Computed values

r2SCAN+rVV10 gives an inhibitor layer of octylphosphonic acid (bound by OctPO3H2 → PC8H18O3* + ½ H2) on clean W(110) surface (1.48 nm² supercell) (remark: this method missed its lab check on layers' densities and losses) an incremental reaction energy per molecule from 0 to 0.7 molecules per nm² of -3.37 eV, an incremental reaction energy per molecule from 0.7 to 1.3 molecules per nm² of -3.56 eV, an incremental reaction energy per molecule from 1.3 to 2 molecules per nm² of -3.07 eV, an incremental reaction energy per molecule from 2 to 2.7 molecules per nm² of -2.81 eV, an incremental reaction energy per molecule from 2.7 to 3.4 molecules per nm² of -3.65 eV and an incremental reaction energy per molecule from 3.4 to 4 molecules per nm² of -4.37 eV.

rev-vdW-DF2 gives an ordered monolayer of the carboxylic acid C11H5F17O2 (R-COOH → RCOO* + H*, R = 1H,1H,2H,2H-perfluorodecyl, H* on a surface anion) on bare (0001)-oriented α-Al2O3 substrate (remark: not checked against measurements; a small difference, which magnifies errors; at one density or more, includes a rearrangement of the surface) a differential reaction energy per molecule from 2.56 to 3.41 molecules/nm² (negative = favorable) of -3.1 eV.

r2SCAN+rVV10 on rev-vdW-DF2 geometries gives an ordered monolayer of the alkene C4H8 (Si-H* + R-CH=CH2 → Si-CH2CH2R*, R = ethyl) on H-passivated Si(111) surface with one H per top-layer Si (remark: not checked against measurements; a small difference, which magnifies errors) a differential reaction energy per molecule from 3.13 to 3.91 molecules/nm² (negative = favorable) of -1.8 eV and a differential reaction energy per molecule from 3.91 to 5.21 molecules/nm² (negative = favorable) of -0.7 eV.

rev-vdW-DF2 predicts that an ordered monolayer of the thiol C12H26S (R-SH → RS* + ½ H2, R = dodecyl) on bare Au(111) surface (remark: not checked against measurements; without the metal adatoms that real thiolates bind; without the herringbone reconstruction; a small difference, which magnifies errors) has a differential reaction energy per molecule from 3.92 to 4.58 molecules/nm² (negative = favorable) of -1.6 eV and a differential reaction energy per molecule from 4.58 to 5.49 molecules/nm² (negative = favorable) of -0.5 eV.

BEEF-vdW on rev-vdW-DF2 geometries gives an ordered monolayer of the thiol C4H10S (R-SH → RS* + ½ H2, R = butyl) on bare Pt(111) surface (remark: not checked against measurements; a small difference, which magnifies errors) a differential reaction energy per molecule from 3.75 to 4.28 molecules/nm² (negative = favorable) of -0.8 eV and a differential reaction energy per molecule from 4.28 to 5.00 molecules/nm² (negative = favorable) of -0.9 eV.

r2SCAN+rVV10 on rev-vdW-DF2 geometries predicts that an ordered monolayer of the sulfonic acid C12H26O3S (R-SO3H → RSO3* + ½ H2, R = dodecyl) on uncoated TiN(100) substrate (remark: not checked against measurements; a small difference, which magnifies errors) has a differential reaction energy per molecule from 3.20 to 3.74 molecules/nm² (negative = favorable) of -3.6 eV and a differential reaction energy per molecule from 3.74 to 4.48 molecules/nm² (negative = favorable) of -4.2 eV.

r2SCAN+rVV10 on rev-vdW-DF2 geometries predicts that an ordered monolayer of the phosphonic acid C11H26NO3P (R-PO(OH)2 → RPO3H* + ½ H2, R = 11-aminoundecyl) on bare Cu(111) surface (remark: not checked against measurements; a small difference, which magnifies errors) has a differential reaction energy per molecule from 3.64 to 4.55 molecules/nm² (negative = favorable) of -2.4 eV and a differential reaction energy per molecule from 4.55 to 5.21 molecules/nm² (negative = favorable) of -2.8 eV.

r2SCAN+rVV10 on rev-vdW-DF2 geometries predicts that an ordered monolayer of the carboxylic acid C5H10O2 (R-COOH → RCOO* + H*, R = butyl, H* on a surface anion) on HfO2(-111) (monoclinic, clean surface) (remark: not checked against measurements; a small difference, which magnifies errors) has a differential reaction energy per molecule from 2.29 to 4.58 molecules/nm² (negative = favorable) of -1.8 eV.

r2SCAN+rVV10 on rev-vdW-DF2 geometries gives an ordered monolayer of the carboxylic acid C13H26O2 (R-COOH → RCOO* + ½ H2, R = dodecyl) on bare Co(0001) surface (remark: not checked against measurements; a small difference, which magnifies errors) a differential reaction energy per molecule from 3.81 to 4.76 molecules/nm² (negative = favorable) of -2.1 eV and a differential reaction energy per molecule from 4.76 to 5.44 molecules/nm² (negative = favorable) of -2.1 eV.

rev-vdW-DF2 predicts that an ordered monolayer of the amine C12H27N (R-NH2 → RNH2*, R = dodecyl) on uncoated Cu2O(111) substrate (remark: not checked against measurements; a non-stoichiometric surface may be more stable; a small difference, which magnifies errors; at one density or more, not every molecule is bonded to the surface; at one density or more, includes a rearrangement of the surface) has a differential reaction energy per molecule from 3.23 to 4.84 molecules/nm² (negative = favorable) of -1.5 eV.

rev-vdW-DF2//r2SCAN+rVV10 gives an inhibitor layer of 3-hexyne (bound by hexyne → C6H9* + ½ H2) on bare Ru(0001) (1.57 nm² cell) (remark: r2SCAN+rVV10 missed its lab check on layers' densities and losses) an incremental reaction energy per molecule from 0 to 0.6 molecules per nm² of -2.88 eV, an incremental reaction energy per molecule from 0.6 to 1.3 molecules per nm² of -2.81 eV, an incremental reaction energy per molecule from 1.3 to 1.9 molecules per nm² of -2.76 eV, an incremental reaction energy per molecule from 1.9 to 2.5 molecules per nm² of -2.60 eV, an incremental reaction energy per molecule from 2.5 to 3.2 molecules per nm² of -1.09 eV and an incremental reaction energy per molecule from 3.2 to 3.8 molecules per nm² of -0.45 eV.

HSE06-D3(BJ)//r2SCAN+rVV10 gives an inhibitor layer of bis(dimethylamino)dimethylsilane (bound by SiMe2(NMe2)2 + H* → SiC4H12N* + C2H7N) on amorphous Ta2O5 with 4.7 OH per nm² (1.27 nm² cell) (remark: r2SCAN+rVV10 missed its lab check on layers' densities and losses; one patch of a glass that a learned potential made; the slab has a lower form) an incremental reaction energy per molecule from 0 to 0.8 molecules per nm² of -1.75 eV, an incremental reaction energy per molecule from 0.8 to 1.6 molecules per nm² of -1.67 eV, an incremental reaction energy per molecule from 1.6 to 2.4 molecules per nm² of -1.17 eV, an incremental reaction energy per molecule from 2.4 to 3.1 molecules per nm² of -0.87 eV and an incremental reaction energy per molecule from 3.1 to 3.9 molecules per nm² of 0.52 eV.

r2SCAN+rVV10 gives an inhibitor layer of aniline (bound by aniline + F* → C6H6N* + HF) on amorphous SiO2 slab terminated by 4.1 F per nm² (1.45 nm² supercell) (remark: this method missed its lab check on layers' densities and losses; one patch of a glass that a learned potential made; the full layer is unfavourable at 200 °C and 100 Pa; the slab has a lower form; this layer may not form) an incremental reaction energy per molecule from 2.8 to 3.4 molecules per nm² of 0.53 eV and an incremental reaction energy per molecule from 3.4 to 4.1 molecules per nm² of 1.17 eV.

r2SCAN+rVV10 predicts that an inhibitor layer of N,N-dimethylaniline (bound by PhNMe2 → C8H10N* + ½ H2) on bare Mo(110) (1.54 nm² cell) (remark: this method missed its lab check on layers' densities and losses) has an incremental reaction energy per molecule from 0 to 0.7 molecules per nm² of -3.55 eV, an incremental reaction energy per molecule from 0.7 to 1.3 molecules per nm² of -3.16 eV and an incremental reaction energy per molecule from 1.3 to 2 molecules per nm² of -2.63 eV.

optB88-vdW//r2SCAN+rVV10 gives an inhibitor layer of butanethiol (bound by BuSH + OH* → C4H9S* + H2O) on OH-terminated a-WO3 (4.1 OH/nm²) as a model for tungsten native oxide (1.46 nm² supercell) (remark: r2SCAN+rVV10 missed its lab check on layers' densities and losses; one patch of a glass that a learned potential made; this layer may not form) an incremental reaction energy per molecule from 0 to 0.7 molecules per nm² of -0.24 eV, an incremental reaction energy per molecule from 0.7 to 1.4 molecules per nm² of -0.19 eV, an incremental reaction energy per molecule from 1.4 to 2 molecules per nm² of -0.06 eV, an incremental reaction energy per molecule from 2 to 2.7 molecules per nm² of 0.18 eV and an incremental reaction energy per molecule from 2.7 to 3.4 molecules per nm² of 0.14 eV.

HSE06-D3(BJ)//r2SCAN+rVV10 gives an inhibitor layer of trimethoxy(propyl)silane (bound by Si(nPr)(OMe)3 + H* → SiC5H13O2* + CH4O) on β-Si3N4(0001) surface terminated with 6.0 OH nm⁻² and 6.0 NH nm⁻² (1.50 nm² supercell) (remark: r2SCAN+rVV10 missed its lab check on layers' densities and losses; the slab has a lower form; this layer may not form) an incremental reaction energy per molecule from 0 to 0.7 molecules per nm² of -0.93 eV, an incremental reaction energy per molecule from 0.7 to 1.3 molecules per nm² of -0.94 eV, an incremental reaction energy per molecule from 1.3 to 2 molecules per nm² of -0.91 eV and an incremental reaction energy per molecule from 2 to 2.7 molecules per nm² of 0.14 eV.